Calculated properties

[r2SCAN+rVV10] ScAlCO [R-3m]: formation energy = -1.9 eV/atom
[r²SCAN] Li2LaCu9 [P4/mbm]: formation energy = -0.1 eV/atom
[r²SCAN] LiCoMnO4 [Imma]: formation energy = -1.9 eV/atom
[r2SCAN+rVV10] Nb2IrTe6 [P-31m]: formation energy = -0.3 eV/atom